At the r2SCAN+rVV10 level, a short-circuited metal-insulator-metal stack (metal: Mo(110), insulator: wurtzite Al0.67Sc0.33N(0001)) (8 cation planes thick, ordered alloy with zigzag chains of the rarer cation, bcc Mo strained to fit the film, abrupt single-domain model, with W in place of the metal of the electrode's first plane at its top interface, at the bottom electrode) (remark: this method missed its lab check; includes any change in the interface's bonding) shows a change in electron Schottky barrier height on polarization reversal (P away from minus toward the electrode) of -0.34 eV and a screening length λ_eff of -0.014 angstrom.